At the LAK with a full core hole on r2SCAN geometries level, an O atom (neighbours Ga at 1.86 Å (which has 4 O), Ga at 1.89 Å (4 O), Ga at 1.98 Å (4 O); 1.81 Å from the defect) at an O vacancy (charge +2; the missing O was bonded to 3 Ga; nearest metals Ga at 1.8 Å, Ga at 2.4 Å, Ga at 2.6 Å, Ga at 2.9 Å and Ga at 3.3 Å) in amorphous Ga-Zn oxide (Ga:Zn = 5:1) (1 eV broadening, energy scale calibrated to ZnO's measured peak) (remark: such values missed their lab check; a learned potential made the glass; includes a lasting rearrangement of the glass) shows an O K-edge XANES onset energy at σ = 0.25 Mb of 532.73 eV, an intensity-weighted mean energy of the O K-edge absorption (528–548 eV) of 538.64 eV, an energy position of peak 1 of 2 in the O K-edge X-ray absorption near-edge structure of 533.9 eV and a position of the 2nd of 2 oxygen K-edge absorption peaks of 544.6 eV.